Computed values

Ga1 Lu1 O3 (#185) by r2SCAN => density 8.23 g/cm³, energy above competing phases 12 meV/atom, cohesive energy 6.13 eV/atom; vs expt.: Ga1 Lu1 O3 (phase not stated): density 8.8 g/cm³
Sb3 Ta5 W4 (#131) by r2SCAN+rVV10 => volume 17.3 Å³ per atom
As1 Cr1 Ge1 O6 (#149), temperature: 300 by Boltzmann equation in PET-OMat, on a structure that the potential relaxed and DFT didn't => share of the lattice thermal conductivity that is tunnelling between modes at 300 K by the Boltzmann equation in a learned potential 1.49 %, share of the heat-carrying phonons' scattering that is by four-phonon collisions at 300 K by the Boltzmann equation in a learned potential 1.8 %, free path beyond which half of the heat is carried at 300 K by the Boltzmann equation in a learned potential 66.8 nm, lattice thermal conductivity along a at 300 K by the Boltzmann equation in a learned potential 21.96 W/(m K), lattice thermal conductivity along b at 300 K by the Boltzmann equation in a learned potential 21.96 W/(m K), lattice thermal conductivity along c at 300 K by the Boltzmann equation in a learned potential 17.57 W/(m K)
Al2 Au1 Rb1 Te4 (#2) by r2SCAN => bulk modulus 9 GPa
Al1 N2 Y1 (#152) by a fit to the RPA's screening (on r2SCAN's bands) => inverse range of the screening 1.37 Å⁻¹
CoMnO3 (R-3) by r2SCAN+U => bulk modulus 194 GPa
NdPO4 (I41/amd), (100) surface by r2SCAN+rVV10 => surface energy 0.87 J/m²
O6 Sc1 Y3 (#148) by r2SCAN0 => magnetic moment 0.00 μB per atom
Pb1 S5 Sn2 (#63) by r2SCAN+rVV10 => formation energy -0.51 eV per atom
CaIr4Sn2Sb10 (P1) by r2SCAN+rVV10 => magnetic moment 0.00 μB per atom
O3 Pb2 (#167) by r2SCAN => magnetic moment 0.00 μB per atom
Al2 Ca1 O4 (#4) by r2SCAN => density 2.94 g/cm³, energy above competing phases 15 meV/atom, cohesive energy 6.26 eV/atom; vs expt.: Al2 Ca1 O4 (monoclinic, P21/c): density 2.98 g/cm³ (298 K)
Ga1 Mo2 Zn3 (10-12) surface (#194) by r2SCAN => work function 4.48 eV
Be2 F8 Li1 Na3 (#14) by r2SCAN => bulk modulus 43 GPa
ZrGeO4 (I41/amd) by HSE06 => theoretical least direct gap 6.37 eV, theoretical band gap with spin-orbit coupling 6.37 eV, density 5.39 g/cm³, energy above competing phases 11 meV/atom
Be1 Ir1 Sb1 Te2 (#29) by r2SCAN+rVV10 => volume 22.0 Å³ per atom